[G0W0@ωB97X-D3(BJ)//ωB97X-D3(BJ)] gaseous Fe(CO)5, name: pentacarbonyliron (remark: not checked against measurements): binding energy of occupied level 1 (counted from the highest, with levels of like energy grouped) = 8.3 eV, binding energy of occupied level 2 (counted from the highest, with levels of like energy grouped) = 9.7 eV, binding energy of occupied level 3 (counted from the highest, with levels of like energy grouped) = 14.7 eV, binding energy of occupied level 4 (counted from the highest, with levels of like energy grouped) = 14.9 eV, binding energy of occupied level 5 (counted from the highest, with levels of like energy grouped) = 15.0 eV, binding energy of occupied level 6 (counted from the highest, with levels of like energy grouped) = 15.9 eV
[G0W0@ωB97X-D3(BJ)//ωB97X-D3(BJ)] gaseous SnFCl3, name: trichlorofluorotin: binding energy of occupied level 1 (counted from the highest, with levels of like energy grouped) = 12.7 eV
[G0W0@ωB97X-D3(BJ)//ωB97X-D3(BJ)] gaseous Sr(C5Me5)2, name: bis(pentamethylcyclopentadienyl)strontium: binding energy of occupied level 1 (counted from the highest, with levels of like energy grouped) = 7.0 eV
[G0W0@ωB97X-D3(BJ)//ωB97X-D3(BJ)] gaseous GaMe2(CH2SiMe3), name: dimethyl(trimethylsilylmethyl)gallium: binding energy of occupied level 1 (counted from the highest, with levels of like energy grouped) = 9.3 eV
[G0W0@ωB97X-D3(BJ)//ωB97X-D3(BJ)] gaseous SiCl3(OMe), name: trichloro(methoxy)silane: binding energy of occupied level 1 (counted from the highest, with levels of like energy grouped) = 11.8 eV, binding energy of occupied level 2 (counted from the highest, with levels of like energy grouped) = 11.9 eV, binding energy of occupied level 3 (counted from the highest, with levels of like energy grouped) = 12.2 eV, binding energy of occupied level 4 (counted from the highest, with levels of like energy grouped) = 12.5 eV, binding energy of occupied level 5 (counted from the highest, with levels of like energy grouped) = 12.6 eV, binding energy of occupied level 6 (counted from the highest, with levels of like energy grouped) = 13.0 eV